bixbyite In2O3 (Ia-3), N on O's site next to Ti on In's site, charge +3, spin 1/2, on the In site with 6 O at a mean 2.19 Å, about C1 symmetry, nucleus: In with 5 O at 2.11 to 2.18 Å, 2.63 Å from the atom with the most spin by HSE06 (remark: the isotropic part lacks core polarization) -> isotropic ¹¹⁵In hyperfine coupling a -39.4 MHz, axial ¹¹⁵In hyperfine coupling b (A∥ = a + 2b) 6.96 MHz
zinc-blende InP (F-43m), P on In's site next to P on In's site, charge +1, spin 1/2, about C1 symmetry, nucleus: In with 4 P at 2.54 to 2.61 Å, 6.35 Å from the atom with the most spin by DD-PBE0 on HSE06 geometries (remark: this charge is never the stable one; the isotropic part lacks core polarization) -> isotropic ¹¹⁵In hyperfine coupling a 111 MHz, axial ¹¹⁵In hyperfine coupling b (A∥ = a + 2b) 5.48 MHz